We ran ωB97M-V//r2SCAN+rVV10 on the reaction Ga* + 3 CH3SH(g) → Ga vacancy holding 3 H + Ga(SCH3)3(g) at a top Ga atom (originally bonded to 3 O) on β-Ga₂O₃ (010), clean surface (1.37 nm² cell) (remark: r2SCAN+rVV10 missed its lab check on which materials etch; the surface is metastable, as it has a lower form) and found that its total reaction energy per atom removed is -3.13 eV.

When the reaction SiHCl3(g) → SiCl3* + H* (dissociative adsorption) at the two atoms of one dimer (bare Ge and bare Ge) on Ge(001)-(2×1):Cl surface, apart from the reacting sites (2.56 nm² cell) is calculated with rev-vdW-DF2//r2SCAN+rVV10 (remark: not checked against measurements), the adsorption energy prior to reaction, negative for binding is -0.63 eV and the ΔE_rxn from the separated reactants to the product is -1.16 eV.

When a rhenium atom occupying a magnesium lattice site in MgZnSe₂ (P4̄m2) (an ordered alloy) is calculated with DD-RSH-CAM, the nearest-neighbor Re-Se distance (charge state +3) is 2.34 angstrom, the off-center distance of the Re dopant, charge state +3 is 0.01 angstrom, the nearest-neighbor Re-Se distance (charge state +1) is 2.48 angstrom, the off-center distance of the Re dopant, charge state +1 is 0.03 angstrom, the nearest-neighbor Re-Se distance (charge state 0) is 2.56 angstrom and the off-center distance of the Re dopant, charge state 0 is 0.06 angstrom.

When MoI₄ adsorbed on the silicon-terminated (112) face of tetragonal MoSi₂ already covered with 7.3 hydrogen atoms per square nanometer (1.24 nm² cell) is calculated with rev-vdW-DF2 (remark: this method missed its lab check on clean surfaces; the surface itself rearranges; the layer rearranges into a higher form than its reference, and a lower one may exist; it may split as it lands; an adsorbed state may be short-lived), the ΔΔE_ads vs. clean surface (positive = weaker binding) is 1.29 eV.

We ran PW6B95-D3(BJ)//ωB97X-D3(BJ) on the gas-phase silylation SiH2I2 + Si2Cl6 → SiHI2SiCl3 + SiHCl3 (remark: not checked against measurements) and found that its enthalpic barrier at 298 K from infinitely separated reactants along the singlet reaction path is 241.3 kJ mol⁻¹.

We ran ωB97M-V/SMD//B3LYP-D4 on the aqueous cleavage of the Si-H bond of Si(SiH3)(OH)2-H (a cluster model of silicon) by NH2O⁻ (3 further explicit waters, etchant at 1 mol/L, associative path) (remark: this method missed its lab check; a lower path may exist) and found that its maximum Gibbs energy rise from the reactants or any minimum to a later transition state at 25 °C is 65.3 kJ mol⁻¹, its log10 of the per-bond transition state theory rate in s⁻¹ at 25 °C in 1 M etchant is 1.4 and its per-bond log_10(k_TST/L mol⁻¹ s⁻¹) at 25 °C in the dilute limit is 6.0.

We ran PBEsol on r2SCAN+rVV10 geometries on a free-standing (011) film of 8 cation layers cut from polar orthorhombic (Pca21) HfO2 (polar axis c, with 1 × (O replaced by NH) on each face per 37 Å² cell) (remark: not checked against measurements; includes the effect of the field from its faces' net charge; the bare film is only metastable; it may have no barrier to the lower form; only metastable) and found that its reaction energy relative to the bare film per O replaced by NH, with NH₃ consumed and H₂O released (negative if favorable) is 0.931 eV.

When a titanium atom occupying a boron lattice site in cubic BAs (charge -1, 2 unpaired electrons, Ti relaxed off the site, like an interstitial beside a vacancy, no free-carrier scattering, 1e20 defects/cm³) is calculated with r2SCAN + T-matrix and Boltzmann transport (remark: this method missed its lab check on dopants that give free carriers; leaves out scattering by the defect's spin or reorientation), the decrease in the lattice contribution to the thermal conductivity at 300 K is 94 % and the Δ(1/κ) at 300 K is 10 m K/kW.

We ran DFT (r2SCAN) on a barium atom occupying an indium lattice site in ZnInGaO₄ (R3m) and found that its net atomic charge of Ba from Bader analysis, defect charge state +1 is 1.54 e.

We ran DFT (r2SCAN) on Sb at the Σ13 (431)[1̄11] symmetric tilt grain boundary in bcc Mo (one solute atom per 1.01 nm²) (remark: not checked against measurements) and found that its FS segregation energy with the solute staying at the site exposed by cleavage, substitutional site in bulk Mo as zero (negative = bound) is -2.71 eV.

When a pair made of a silicon atom occupying a boron lattice site and an oxygen atom occupying a nitrogen lattice site in h-BN (at the measured lattice, charge +1, spin 1/2, about Cs symmetry, nucleus: N with 2 B at 1.43 to 1.44 Å and 1 Si at 1.68 Å, 1.68 Å from the atom with the most spin, mean of 2 alike) is calculated with r2SCAN on HSE06 geometries (remark: in a test radical the isotropic part was over 25% off the all-electron value), the a_iso(¹⁴N) is 20.0 MHz and the ¹⁴N dipolar HFCC A_dip (A∥ = A_iso + 2A_dip) is 3.83 MHz.

When the second transition state of water-phase Si-O scission in the low-k organosilicate model Si(CH₃)₂(OH)-OSiH₃ by H₂PO₄⁻ (3 further explicit waters, etchant at 1 mol/L, associative path; at this point: H transfer) is calculated with B3LYP-D4/C-PCM, the internuclear distance of the scissile Si–O bond to the leaving group is 1.808 angstrom and the imaginary frequency magnitude is 588 cm⁻¹.

We ran DFT (r2SCAN) on an O atom (bonded to 4 In; 2.95 Å from the defect) at an O vacancy holding one H (charge +1; as H on metal; the missing O was bonded to 3 In and 1 Zn; nearest metals In at 2.1 Å, In at 2.2 Å, In at 2.6 Å, Zn at 3.3 Å and In at 3.4 Å) in amorphous In-Zn oxide (In:Zn = 5:1) (remark: not checked against measurements; a learned potential made the glass; without the cell's charged background, about 0.2 eV higher per unit of positive charge; with the core hole its sign may differ) and found that its O 1s BE shift (initial state only) vs. mean O BE of the defect-free film is 0.51 eV and its initial-state O 1s core-level binding energy shift relative to the same atom in the defect-free structure is 0.04 eV.

When an O vacancy holding one H in amorphous In2O3 (in cells of 150 atoms) (mean over sites) is calculated with HISS (remark: a learned potential made the glass; not checked against measurements; in r2SCAN it would probably ionise first at most sites), the E_a,min of a single metal-to-metal H hop, q = +1 is 1.46 eV.

We ran DFT-PBEsol on anatase TiO₂ co-doped with 1 B and 1 Ta on Ti sites per 16 formula units (lowest arrangement found, stress-free, space group P1, the ideal anatase cell's axes a ≤ b) (remark: not checked against measurements; the cell is polar, so this may be a frozen ferroelectric's response; includes local shifts around the defects) and found that its ionic contribution to the polarization based on formal charges is 11.0 μC/cm2.

We ran HSE06-D3//r2SCAN+rVV10 on AlMe2(OiPr) adsorbed on Si(100)-(2×1), with one NH2 and one H on each dimer, and every NH2 on the same side of the row (coverage 0.85 per nm², intact) (remark: not checked against measurements; counts from the monomer, though the vapour can be largely dimers) and found that its E_slab+ads − E_slab − E_ads,free is -1.64 eV.